| compound | symmetry | case | theory | remark | result |
|---|---|---|---|---|---|
| bare Mo(110) surface | - | reaction SiMe2(nBu)(NMe2) → SiMe2(nBu)* + NMe2* (SiMe2(nBu)(NMe2) = butyl(dimethylamino)dimethylsilane), in-plane cell area 1.12 nm² | r2SCAN+rVV10 | not checked against measurements | reaction energy from the separated reactants to the adsorbed products, with the surface annealed -2.38 eV |
| rutile SnO₂ | P4₂/mnm, #136 | vanadium substituting for Sn, charge state +1, free-carrier scattering neglected, defect concentration 1 × 10²⁰ cm⁻³ | HSE06 (partly with r2SCAN force constants) + T-matrix and Boltzmann transport | the same calculation in r2SCAN missed its lab check on dopants that give free carriers; the defect's scattering is probably a little low; the change in the bonds probably reaches beyond the atoms calculated; rough, as an atom is too loosely held to be harmonic | avg. phonon-defect scattering rate (ΔIFC only, f = 1.5 THz) 1.4 ns⁻¹; avg. phonon-defect scattering rate (ΔIFC only, f = 2 THz) 6.1 ns⁻¹; avg. phonon-defect scattering rate (ΔIFC only, f = 3 THz) 100 ns⁻¹; avg. phonon-defect scattering rate (ΔIFC only, f = 4 THz) 79 ns⁻¹; avg. phonon-defect scattering rate (ΔIFC only, f = 6 THz) 48 ns⁻¹; avg. phonon-defect scattering rate (ΔIFC only, f = 8 THz) 95 ns⁻¹ |